| Formula | Space group | Case | Functional | Result |
|---|---|---|---|---|
| Pb2SnTiO6 | R3m | +2% biaxial strain in the (0001) plane, other dimensions held | DFT (PBE) | frequency of the lowest Γ-point optical mode (negative values denote imaginary frequencies) -75.24 cm-1; relative permittivity ε<sub>r</sub> (electronic contribution, averaged over directions) 6.600; long-wavelength refractive index n<sub>∞</sub> averaged over polarisation directions 2.569; birefringence (n<sub>e</sub> − n<sub>o</sub>) -0.069 |
| Ag<sub>3</sub>InO<sub>2</sub> | R-3m | - | MACE-MPA-0 (machine-learned potential) | ΔE<sub>f</sub> -0.29 eV/atom |
| KGe<sub>2</sub>Br<sub>5</sub> | I4/mcm | on the lattice of KSn2Br5 | HSE06@PBE | computed electronic band gap 3.03 eV |
| ordered Al<sub>0.25</sub>Ga<sub>0.75</sub>N | Pm-3m | - | SevenNet-0 (machine-learned potential) | VRH shear modulus G 107.1 GPa; aggregate Young's modulus Y (VRH) 285.7 GPa; c<sub>11</sub> 340.2 GPa; c<sub>12</sub> 260.7 GPa; c<sub>44</sub> 202.3 GPa; Poisson's ratio from the Hill-averaged bulk and shear moduli 0.334 |